DFT results

formula  space group  case  theory  result  observed
Lu2Sn2O7  Fd-3m  -  r2SCAN+rVV10  volumetric mass density 8.54 g/cm3; energy above the lowest-energy combination of other phases -33 meV per atom; cohesive energy 6.11 eV per atom  -
Pt3Hf2  I4/mmm, no. 139  -  r2SCAN+rVV10  volumetric mass density 17.97 g/cm3; energy above the lowest-energy combination of other phases 12 meV per atom; cohesive energy 7.52 eV per atom; total DOS at the Fermi energy 0.40 per eV per atom  -
Ta8Zr12C20N  R3m, no. 160  NM calculation  r2SCAN  volumetric mass density 9.35 g/cm3; cohesive energy 7.84 eV per atom; total DOS at the Fermi energy 0.194 per eV per atom  -
La3LiGe3  Cmcm, no. 63  -  r2SCAN  volumetric mass density 5.82 g/cm3; energy above the lowest-energy combination of other phases 81 meV per atom; cohesive energy 4.39 eV per atom; total DOS at the Fermi energy 0.50 per eV per atom  -
Ga2In3CuRh6  Cmmm, no. 65  -  r2SCAN  volumetric mass density 10.83 g/cm3; energy above the lowest-energy combination of other phases 29 meV per atom; cohesive energy 4.63 eV per atom; total DOS at the Fermi energy 0.23 per eV per atom  -
SnTiO4  Cmmm, no. 65  -  r2SCAN+rVV10  volumetric mass density 5.70 g/cm3; energy above the lowest-energy combination of other phases 23 meV per atom; cohesive energy 5.91 eV per atom  -
BaNi5Ge3  Cmcm  -  r2SCAN  volumetric mass density 7.72 g/cm3; energy above the lowest-energy combination of other phases 2 meV per atom; cohesive energy 4.49 eV per atom; total DOS at the Fermi energy 0.50 per eV per atom  -
BeNiP  Pnma, no. 62  -  r2SCAN  volumetric mass density 4.80 g/cm3; energy above the lowest-energy combination of other phases 86 meV per atom; cohesive energy 4.31 eV per atom; total DOS at the Fermi energy 0.41 per eV per atom  -
HfDy3N4  Cmmm, no. 65  -  r2SCAN  volumetric mass density 10.99 g/cm3; energy above the lowest-energy combination of other phases 9 meV per atom; total DOS at the Fermi energy 0.14 per eV per atom  -
NbSe  P-6m2, no. 187  -  r2SCAN+rVV10  volumetric mass density 8.07 g/cm3; energy above the lowest-energy combination of other phases 199 meV per atom; cohesive energy 5.45 eV per atom; total DOS at the Fermi energy 0.67 per eV per atom  -
Eu5Rh2  C2/c  -  r2SCAN+rVV10  volumetric mass density 8.01 g/cm3; energy above the lowest-energy combination of other phases -16 meV per atom; cohesive energy 3.75 eV per atom; total DOS at the Fermi energy 0.88 per eV per atom  -
Hf4ZrMnSb2  I4/mcm  -  r2SCAN  volumetric mass density 11.00 g/cm3; energy above the lowest-energy combination of other phases 11 meV per atom; cohesive energy 5.42 eV per atom; total DOS at the Fermi energy 0.70 per eV per atom  -
RuW7S16  Cm  no spin  HSE06+D3  volumetric mass density 7.82 g/cm3  -
Tl16Hg7RuTe16  P1  -  r2SCAN+rVV10  volumetric mass density 8.53 g/cm3; energy above the lowest-energy combination of other phases 93 meV per atom; cohesive energy 2.44 eV per atom  -
BeMgSe2  Pna21, no. 33  -  r2SCAN  volumetric mass density 3.71 g/cm3; energy above the lowest-energy combination of other phases 39 meV per atom; cohesive energy 3.81 eV per atom  -
Ni2TbGeP  I4mm, no. 107  -  r2SCAN  volumetric mass density 8.48 g/cm3; energy above the lowest-energy combination of other phases -3 meV per atom; total DOS at the Fermi energy 0.42 per eV per atom  -
W3Ta4  I4/mmm, no. 139  -  r2SCAN  volumetric mass density 17.78 g/cm3; energy above the lowest-energy combination of other phases 20 meV per atom; cohesive energy 8.04 eV per atom; total DOS at the Fermi energy 0.82 per eV per atom  -
BiKF6  P42/mcm, no. 132  -  r2SCAN+rVV10  volumetric mass density 4.45 g/cm3; energy above the lowest-energy combination of other phases 18 meV per atom; cohesive energy 3.48 eV per atom  -
Na2PO3  C2/m, no. 12  -  r2SCAN  volumetric mass density 2.67 g/cm3; energy above the lowest-energy combination of other phases 32 meV per atom; cohesive energy 4.62 eV per atom  -
Rh7GaBa8F40  P-1, no. 2  -  r2SCAN  volumetric mass density 5.53 g/cm3; energy above the lowest-energy combination of other phases 68 meV per atom; cohesive energy 4.57 eV per atom  -
Sr2Sb2O7  P-1, no. 2  -  r2SCAN  volumetric mass density 4.98 g/cm3; energy above the lowest-energy combination of other phases 201 meV per atom; cohesive energy 4.73 eV per atom  -
PbO  Fm-3m, no. 225  NM calculation  r2SCAN  volumetric mass density 10.45 g/cm3; cohesive energy 3.83 eV per atom; total DOS at the Fermi energy 0.013 per eV per atom  PbO (litharge, P4/nmm): density = 9.14 g/cm³; PbO (phase not stated): cohesive energy = 661.5 kJ/mol (standard enthalpy of atomisation at 298 K)
RhCd16Hg15O16Se16  P1, no. 1  -  r2SCAN  volumetric mass density 7.81 g/cm3; energy above the lowest-energy combination of other phases 145 meV per atom; cohesive energy 2.43 eV per atom; total DOS at the Fermi energy 0.07 per eV per atom  -
Fe7Mn  I4/mmm, no. 139  -  r2SCAN  volumetric mass density 7.59 g/cm3; energy above the lowest-energy combination of other phases 59 meV per atom; cohesive energy 4.43 eV per atom; total DOS at the Fermi energy 0.66 per eV per atom  -
TlPd5As  P4/mmm, no. 123  -  r2SCAN  volumetric mass density 11.65 g/cm3; energy above the lowest-energy combination of other phases -56 meV per atom; cohesive energy 4.01 eV per atom; total DOS at the Fermi energy 0.16 per eV per atom  -
Al31RhO48  R3  -  r2SCAN  volumetric mass density 4.14 g/cm3; energy above the lowest-energy combination of other phases 9 meV per atom; cohesive energy 6.39 eV per atom  -
orthorhombic Ca2Si  -  -  r2SCAN+rVV10  volumetric mass density 2.20 g/cm3; energy above the lowest-energy combination of other phases -44 meV per atom; cohesive energy 3.64 eV per atom  density = 2.12 g/cm³ (X-ray)
GaHf27Zr26N54  P-1  -  r2SCAN  volumetric mass density 10.44 g/cm3; energy above the lowest-energy combination of other phases 67 meV per atom; cohesive energy 7.26 eV per atom; total DOS at the Fermi energy 0.30 per eV per atom  -
In4Mg7  C2/m, no. 12  -  r2SCAN  volumetric mass density 4.21 g/cm3; energy above the lowest-energy combination of other phases 16 meV per atom; cohesive energy 2.08 eV per atom; total DOS at the Fermi energy 0.37 per eV per atom  -
HfB  Cmcm  -  r2SCAN+rVV10  volumetric mass density 12.26 g/cm3; cohesive energy 7.29 eV per atom; total DOS at the Fermi energy 0.39 per eV per atom  HfB (phase not stated): density = 12.8 g/cm³ (specific gravity)
Au3Cu2  I4/mmm, no. 139  -  r2SCAN  volumetric mass density 15.74 g/cm3; energy above the lowest-energy combination of other phases -1 meV per atom; cohesive energy 3.66 eV per atom; total DOS at the Fermi energy 0.28 per eV per atom  -
MnCaNaO4  Cmcm, no. 63  -  r2SCAN+U  volumetric mass density 3.18 g/cm3; energy above the lowest-energy combination of other phases 36 meV per atom  -